Calculated properties

Mg2TiSnO6 (magnesium titanium tin oxide) (space group R3, No. 146), electrons / HSE06 with spin–orbit coupling / Seebeck coefficient S at T = 600 K and doping concentration 1e+18 cm⁻³: -732 μV/K / Seebeck coefficient S at T = 600 K and doping concentration 1e+19 cm⁻³: -534 μV/K / Seebeck coefficient S at T = 600 K and doping concentration 1e+20 cm⁻³: -338 μV/K / Seebeck coefficient S at T = 600 K and doping concentration 1e+21 cm⁻³: -153 μV/K
YHfSbO6 (space group P-31c, No. 163), electrons / r2SCAN with spin–orbit coupling / Seebeck coefficient S at T = 600 K and doping concentration 1e+18 cm⁻³: -559 μV/K / Seebeck coefficient S at T = 600 K and doping concentration 1e+19 cm⁻³: -365 μV/K / Seebeck coefficient S at T = 600 K and doping concentration 1e+20 cm⁻³: -200 μV/K / Seebeck coefficient S at T = 600 K and doping concentration 1e+21 cm⁻³: -123 μV/K
GaGeAsSe (space group P3m1, No. 156), holes / HSE06 with spin–orbit coupling / Seebeck coefficient S at T = 600 K and doping concentration 1e+18 cm⁻³: 485 μV/K / Seebeck coefficient S at T = 600 K and doping concentration 1e+19 cm⁻³: 291 μV/K / Seebeck coefficient S at T = 600 K and doping concentration 1e+20 cm⁻³: 121 μV/K
Cs3GeF7 (space group P4/mbm, No. 127), holes / HSE06 with spin–orbit coupling / Seebeck coefficient S at T = 600 K and doping concentration 1e+18 cm⁻³: 834 μV/K / Seebeck coefficient S at T = 600 K and doping concentration 1e+19 cm⁻³: 635 μV/K / Seebeck coefficient S at T = 600 K and doping concentration 1e+20 cm⁻³: 437 μV/K / Seebeck coefficient S at T = 600 K and doping concentration 1e+21 cm⁻³: 236 μV/K
LiCa2C3H (space group P4/mbm, No. 127), electrons / HSE06 with spin–orbit coupling / Seebeck coefficient S at T = 600 K and doping concentration 1e+18 cm⁻³: -650 μV/K / Seebeck coefficient S at T = 600 K and doping concentration 1e+19 cm⁻³: -452 μV/K / Seebeck coefficient S at T = 600 K and doping concentration 1e+20 cm⁻³: -256 μV/K / Seebeck coefficient S at T = 600 K and doping concentration 1e+21 cm⁻³: -93 μV/K
bismuth disulfide (BiS2) (space group C2/m, No. 12), holes / HSE06 with spin–orbit coupling / Seebeck coefficient S at T = 600 K and doping concentration 1e+18 cm⁻³: 640 μV/K / Seebeck coefficient S at T = 600 K and doping concentration 1e+19 cm⁻³: 443 μV/K / Seebeck coefficient S at T = 600 K and doping concentration 1e+20 cm⁻³: 254 μV/K / Seebeck coefficient S at T = 600 K and doping concentration 1e+21 cm⁻³: 93 μV/K
cesium magnesium triiodide (CsMgI3) (space group P63/mmc, No. 194), holes / HSE06 with spin–orbit coupling / Seebeck coefficient S at T = 600 K and doping concentration 1e+18 cm⁻³: 718 μV/K / Seebeck coefficient S at T = 600 K and doping concentration 1e+19 cm⁻³: 520 μV/K / Seebeck coefficient S at T = 600 K and doping concentration 1e+20 cm⁻³: 326 μV/K / Seebeck coefficient S at T = 600 K and doping concentration 1e+21 cm⁻³: 157 μV/K
LiBaZr2F11 (lithium barium zirconium fluoride) (space group I4/m, No. 87), holes / HSE06 with spin–orbit coupling (remark: The holes are so heavy that they may hop rather than move in bands, which the calculation assumes) / Seebeck coefficient S at T = 600 K and doping concentration 1e+18 cm⁻³: 781 μV/K / Seebeck coefficient S at T = 600 K and doping concentration 1e+19 cm⁻³: 583 μV/K / Seebeck coefficient S at T = 600 K and doping concentration 1e+20 cm⁻³: 384 μV/K / Seebeck coefficient S at T = 600 K and doping concentration 1e+21 cm⁻³: 184 μV/K